Computed values

| Formula | Space group | Case | Method | Remark | Result |
|---|---|---|---|---|---|
| Hf$_{2}$MoPd(110) surface | P4/mmm | 7.0 Å film | HSE06 | - | calculated band gap E$_{g}$ 0.00 eV |
| In$_{2}$GaP$_{2}$As(010) surface | Cm | 8.2 Å film | HSE03 | - | electron affinity χ 3.73 eV |
| AgBS$_{2}$(001) surface | C2/c | 11.6 Å film | HSEsol | - | calculated band gap E$_{g}$ 2.85 eV |
| ordered Sn$_{0.25}$Si$_{0.25}$Ge$_{0.5}$ | Pm | neutral germanium-on-silicon antisite (Ge$_{Si}$) (next to 4 Ge), 32-atom cell | HISS | - | calculated largest E$_{g}$ near the Fermi energy 0.282 eV; calculated HOMO-LUMO energy gap ΔE$_{HL}$ 0.282 eV |
| TiMn$_{12}$ | C2/m | neutral manganese vacancy (V$_{Mn}$) (12-fold site), 26-atom cell, Ti-rich | PBEsol | - | formation energy 1.90 eV |
| LaCuS$_{2}$(100) surface | Pnma | 7.2 Å film | HSE06 | - | electron affinity χ 2.78 eV |
| AgCu$_{9}$(101) surface | P4/mmm | 7.7 Å film | HSEsol | doubtful: it includes the strain energy of another functional's geometry | surface formation energy 1.62 J/m² |
| ZrNbAl4 | F-43m | neutral Al vacancy, 24-atom cell | revTPSS | - | electronic density of states near the Fermi level (within about 0.4 eV) 0.328 states/eV per atom |
| HfNbTe$_{4}$ | P$\bar{3}$m1 | bismuth at the niobium position (Bi$_{Nb}$), 1 in 4 | rev-vdW-DF2 | - | electronic density of states near the Fermi level (within about 0.4 eV) 0.424 states/eV per atom |
| NbW$_{2}$Mo$_{3}$ | Cmmm | neutral tungsten-on-molybdenum antisite (W$_{Mo}$) (next to 4 Mo and 4 W), 36-atom cell, from the pure elements | PBEsol | - | formation energy -0.05 eV |
| Sc$_{3}$Si$_{2}$ | P4/mbm | - | LDA | - | electronic density of states near the Fermi level (within about 0.4 eV) 0.949 states/eV per atom |
| Co$_{2}$ZrSi$_{2}$ | I4/mmm | - | optB88-vdW | - | electronic density of states near the Fermi level (within about 0.4 eV) 0.582 states/eV per atom |
| HfMoAs | P$\bar{6}$2m | - | PET-OMat-S (machine-learned potential) | - | formation enthalpy -0.68 eV per atom |
| YScInAl(110) surface | F$\bar{4}$3m | 5.0 Å film | HSE06 | doubtful: it includes the strain energy of another functional's geometry | surface formation energy 1.05 J/m² |
| Ba2AuSb | - | (110) film, about 12 Å thick (on the ordered crystal's own axes), with P for the outermost Sb | MS0 | - | electron affinity χ 2.15 eV |
| Rb$_{2}$NiBr$_{4}$Cl$_{2}$(101) surface | I4/mmm | 5.8 Å film | HSE06 | - | calculated minimum direct band gap 1.531 eV |